According to r²SCAN+rVV10, Ca3TeSe2 (P63/mmc) has a shear modulus of elasticity of 33 GPa and a Young modulus of 81 GPa.
According to r2SCAN, Mg₂RhAl (No. 194) has an average volume per atom of 17.4 Å³/atom.
At the r2SCAN level, a (110)-oriented Y₂ZrN₃ surface (No. 139) shows a work function of 1.71 eV.
According to HSE06, Na2Sn2W3O12 (I213) has a computed Eg of 4.10 eV.
According to r2SCAN, a (101̄1)-oriented ScTcC₂ surface (No. 160) has a surface energy γ of 2.22 J m⁻².
According to r2SCAN, KLaCu₂Sb₂S₆ (No. 31) has a formation energy of -0.96 eV/atom.
According to r²SCAN+rVV10, Ca₂Be₃SnAs₄ (No. 166) has a ρ_calc of 4.44 g/cm³, an energy relative to competing phases of 19 meV atom⁻¹ and an atomization energy per atom of 3.89 eV/atom.
At the r2SCAN level, a (100)-oriented BaIrAs₂ surface (No. 12) shows a surface energy γ of 0.56 J m⁻².